DFT results

CaHoTl2 (P4/mmm)
functional: r2SCAN
density: 9.32 g/cm³
energy above competing phases: 13 meV/atom
states at Fermi level: 0.55 per eV per atom

Cu$_5$AuGe$_5$BO$_{18}$ (P1, triclinic)
functional: r2SCAN+U
lead of parallel spins over the best other order: -20 meV per magnetic atom